Computed values

At the HSE06 with spin-orbit coupling where it matters, over all directions level, BiInO4 [P2/c] (carriers: electrons) shows a mean electron effective mass of 0.17 m_e.

At the r²SCAN level, Fe1 Ir1 Zr1 [No. 74] shows a formation energy of -0.63 eV/atom.

At the r2SCAN, Reuss's bound at 300 K level, SrZn2O3 [Cmc21] shows a Reuss bulk modulus at 300 K by r2SCAN of 109.9 GPa.

According to r²SCAN, Ce2NiPtSn2 [Pmc21] (remark: the magnetic order is undecided) has a largest atomic moment of 0.94 μB, a magnetisation of 0.00 T, a size of the spin polarisation at Fermi level of 0.00 % and a lead of parallel spins over the best other order of -3 meV per magnetic atom.

At the r2SCAN+rVV10 level, a Hf2 Nb1 Te2(001) slab [No. 139] shows a surface energy of 0.24 J/m2.

According to r²SCAN, Hf4Os3Ir [Im-3m] has a density of 17.94 g/cm³, an energy above competing phases of 41 meV/atom, a cohesive energy of 7.94 eV/atom and a states at Fermi level of 0.47 per eV per atom.

According to HSE06, on the structure from r2SCAN, Fe2 Ge1 O4 [No. 227] has an electronic permittivity of 4.22.

At the DD-RSH-CAM with spin-orbit coupling level, KNaLaTaO5 [P4/nmm] shows a calculated band gap of 6.90 eV.

At the r2SCAN, with independent particles level, LaMg4Rh2 [P42/mnm] shows a film's extinction coefficient k at 365 nm of 2.83 and a film's refractive index n at 365 nm of 1.53.

At the r2SCAN+DMFT at 600 K with a fixed double counting, paramagnetic, with an assumed rate for phonons level, Fe1 Ni7 [No. 225] shows a resistivity at 600 K by DMFT of 50 μΩ cm.

At the r2SCANh level, Bi4 O7 [No. 2] shows a static dielectric constant of 34.0.

According to r²SCAN, Ag1 Ga1 Se4 Zn2 [No. 82] has a net magnetic moment of 0.00 μB/atom.